Simulation summary

r2SCAN run on a-InGaZnO₄ (cooling rate 270 K/ps), O atom (bonded to 1 In, 1 Ga and 1 Zn; 3.84 Å from the defect) at interstitial H (charge -1; as H on metal; nearest metals Zn at 1.7 Å, In at 2.0 Å, Zn at 2.1 Å, Ga at 2.7 Å and Ga at 3.4 Å) (remark: not checked against measurements; a learned potential made the glass; usually not the lowest form at this charge; without the cell's charged background, about 0.2 eV higher per unit of positive charge; with the core hole its sign may differ) finished: initial-state chemical shift of the O 1s binding energy from its mean in the defect-free film = -0.10 eV, initial-state oxygen 1s core-electron binding energy minus that of the same atom without the defect = 0.06 eV
r2SCAN run on Ga-Zn-O in the amorphous phase (Ga:Zn at. ratio 2:1), O atom (bonded to 2 Ga and 1 Zn; 2.46 Å from the defect) at an O vacancy (charge +2; the missing O was bonded to 3 Ga; nearest metals Ga at 2.4 Å, Ga at 2.5 Å, Ga at 2.6 Å, Ga at 2.8 Å and Zn at 3.0 Å) (remark: not checked against measurements; a learned potential made the glass; includes a lasting rearrangement of the glass; without the cell's charged background, about 0.2 eV higher per unit of positive charge; with the core hole its sign may differ) finished: initial-state chemical shift of the O 1s binding energy from its mean in the defect-free film = -0.62 eV, initial-state oxygen 1s core-electron binding energy minus that of the same atom without the defect = 0.33 eV
r2SCAN run on amorphous mixed oxide of indium, gallium and zinc in the atomic proportions 3:1:1, O atom (bonded to 3 In and 1 Ga; 3.96 Å from the defect) at interstitial H (charge +1; as a hydroxyl; nearest metals Ga at 2.6 Å, In at 2.6 Å, In at 2.6 Å, In at 3.0 Å and Zn at 3.2 Å) (remark: not checked against measurements; a learned potential made the glass; without the cell's charged background, about 0.2 eV higher per unit of positive charge; with the core hole its sign may differ) finished: initial-state chemical shift of the O 1s binding energy from its mean in the defect-free film = 0.90 eV, initial-state oxygen 1s core-electron binding energy minus that of the same atom without the defect = 0.14 eV
r2SCAN run on In-Ga-O in the amorphous phase (In:Ga at. ratio 3:1), O atom (neighbours In at 2.11 Å (which has 6 O), In at 2.17 Å (6 O), In at 2.17 Å (6 O)), defect-free, quenched sample 4 (remark: not checked against measurements; a learned potential made the glass) finished: initial-state chemical shift of the O 1s binding energy from its mean in the defect-free film = -0.25 eV
r2SCAN run on amorphous mixed oxide of indium, gallium and zinc in the atomic proportions 3:1:2, O atom (bonded to 3 In and 1 Ga; to 2 In and 1 Ga without the defect; 2.89 Å from the defect) at an O vacancy (charge 0; the missing O was bonded to 2 In and 2 Zn; nearest metals Zn at 1.7 Å, In at 2.0 Å, Zn at 2.3 Å, In at 2.5 Å and In at 3.2 Å) (remark: not checked against measurements; a learned potential made the glass; it may ionize in a larger cell; with the core hole its sign may differ) finished: initial-state chemical shift of the O 1s binding energy from its mean in the defect-free film = 0.14 eV, initial-state oxygen 1s core-electron binding energy minus that of the same atom without the defect = 0.16 eV
r2SCAN run on amorphous mixed oxide of indium, gallium and zinc in the atomic proportions 4:2:3, O atom (bonded to 4 In; 3.39 Å from the defect) at an O vacancy (charge 0; the missing O was bonded to 3 In and 1 Zn; nearest metals In at 1.7 Å, In at 2.1 Å, Zn at 2.4 Å, In at 2.7 Å and Zn at 3.1 Å) (remark: not checked against measurements; a learned potential made the glass; it may ionize in a larger cell; with the core hole its sign may differ) finished: initial-state chemical shift of the O 1s binding energy from its mean in the defect-free film = 0.62 eV, initial-state oxygen 1s core-electron binding energy minus that of the same atom without the defect = 0.02 eV
r2SCAN run on amorphous mixed oxide of indium, gallium and zinc in the atomic proportions 4:1:1, O atom (bonded to 3 In; 3.81 Å from the defect) at interstitial H (charge +1; as a hydroxyl; nearest metals In at 2.4 Å, In at 2.8 Å, In at 2.8 Å, In at 2.9 Å and Ga at 3.0 Å) (remark: not checked against measurements; a learned potential made the glass; without the cell's charged background, about 0.2 eV higher per unit of positive charge; with the core hole its sign may differ) finished: initial-state chemical shift of the O 1s binding energy from its mean in the defect-free film = -0.31 eV, initial-state oxygen 1s core-electron binding energy minus that of the same atom without the defect = 0.06 eV
r2SCAN run on amorphous In-Zn oxide (In:Zn = 1:1), O atom (bonded to 3 In and 1 Zn; 3.51 Å from the defect) at interstitial H (charge +1; as a hydroxyl; nearest metals In at 2.6 Å, In at 2.6 Å, In at 2.7 Å, In at 2.8 Å and In at 2.8 Å) (remark: not checked against measurements; a learned potential made the glass; includes a lasting rearrangement of the glass; without the cell's charged background, about 0.2 eV higher per unit of positive charge; with the core hole its sign may differ) finished: initial-state chemical shift of the O 1s binding energy from its mean in the defect-free film = 0.06 eV, initial-state oxygen 1s core-electron binding energy minus that of the same atom without the defect = 0.12 eV
r2SCAN run on amorphous In-Ga oxide (In:Ga = 1:1), O atom (bonded to 1 In and 2 Ga; 2.67 Å from the defect) at interstitial H (charge -1; as H on metal; nearest metals Ga at 1.6 Å, In at 1.9 Å, Ga at 2.7 Å, In at 2.9 Å and Ga at 3.0 Å) (remark: not checked against measurements; a learned potential made the glass; usually not the lowest form at this charge; without the cell's charged background, about 0.2 eV higher per unit of positive charge; with the core hole its sign may differ) finished: initial-state chemical shift of the O 1s binding energy from its mean in the defect-free film = 0.04 eV, initial-state oxygen 1s core-electron binding energy minus that of the same atom without the defect = 0.02 eV
r2SCAN run on amorphous mixed oxide of indium, gallium and zinc in the atomic proportions 10:1:1, O atom (bonded to 2 In and 1 Zn; to 3 In and 1 Zn without the defect; 1.49 Å from the defect) at an O vacancy holding two H (charge +2; as one H on metal and a hydroxyl; the missing O was bonded to 3 In and 1 Zn; nearest metals In at 1.9 Å, In at 2.3 Å, Zn at 2.6 Å, In at 2.8 Å and In at 3.4 Å) (remark: not checked against measurements; a learned potential made the glass; without the cell's charged background, about 0.2 eV higher per unit of positive charge; with the core hole its sign may differ) finished: initial-state chemical shift of the O 1s binding energy from its mean in the defect-free film = -0.09 eV, initial-state oxygen 1s core-electron binding energy minus that of the same atom without the defect = -0.26 eV
r2SCAN run on amorphous mixed oxide of indium, gallium and zinc in the atomic proportions 1:3:2, O atom (bonded to 1 In, 2 Ga and 1 Zn; 3.96 Å from the defect) at an O vacancy holding one H (charge +1; as H on metal; the missing O was bonded to 1 Ga and 3 Zn; nearest metals Ga at 1.7 Å, Zn at 2.1 Å, Zn at 2.1 Å, Zn at 2.3 Å and Ga at 3.0 Å) (remark: not checked against measurements; a learned potential made the glass; without the cell's charged background, about 0.2 eV higher per unit of positive charge; with the core hole its sign may differ) finished: initial-state chemical shift of the O 1s binding energy from its mean in the defect-free film = 0.32 eV, initial-state oxygen 1s core-electron binding energy minus that of the same atom without the defect = 0.32 eV
r2SCAN run on amorphous In-Ga-Zn oxide (In:Ga:Zn = 2:1:1), O atom (bonded to 3 In and 1 Zn; to 4 In without the defect; 3.85 Å from the defect) at interstitial H (charge +1; as a hydroxyl; nearest metals Ga at 2.4 Å, In at 2.5 Å, Zn at 2.6 Å, In at 2.6 Å and Zn at 3.0 Å) (remark: not checked against measurements; a learned potential made the glass; without the cell's charged background, about 0.2 eV higher per unit of positive charge; with the core hole its sign may differ) finished: initial-state chemical shift of the O 1s binding energy from its mean in the defect-free film = 0.08 eV, initial-state oxygen 1s core-electron binding energy minus that of the same atom without the defect = -0.22 eV